Calculations on NdInOSe<sub>2</sub> in P4/nmm, #129 (pressurized to 1.5 GPa) with HSE06 yield a maximum spin magnetic moment on a single atom of 2.887 μ_B.
With v2-sregTM, we obtain for MnS<sub>2</sub> in R-3m, #166 a maximum spin magnetic moment on a single atom of 2.916 μ_B. When MnS2 (Pa-3) is measured, the ordered moment is 5 μB (for Mn, 4.2 K).
Calculations on GdCuO<sub>2</sub> in P6<sub>3</sub>/mmc, #194 ((0001) plane strained biaxially by -1%) with PBEsol yield a maximum spin magnetic moment on a single atom of 6.839 μ_B, an E<sub>strain</sub> of 1.822 meV per atom and a ⟨σ<sub>∥</sub>⟩ (tension positive) of -1.876 GPa.
With r²SCAN, we obtain for rhombohedral La<sub>2</sub>MnNiO<sub>6</sub> in R-3, #148 a maximum spin magnetic moment on a single atom of 2.770 μ_B. Experimentally, La2MnNiO6 (double perovskite) has an ordered moment of 3 μB (ceramic, for Mn, neutron diffraction).